Simulation summary

DFT-r2SCAN run on BaIn₄ in I4/mmm, #139 finished: plasma energy (a) = 4.4 eV, plasma energy (c) = 2.5 eV